compound, symmetry, method, width of hyperbolic range [eV], mean interband ε2 from 800 to 2500 nm
Sc4IrGa3, "P4/mmm, No. 123", r2SCAN meta-GGA, 0.00, 29
Y2SnS, "R3m, No. 160", r2SCAN meta-GGA, 0.00, 24
ScTa2C2, "C2/c, No. 15", r2SCAN meta-GGA, 0.00, 35
CaPdGa, "P-62m, No. 189", r2SCAN meta-GGA, 0.00, 38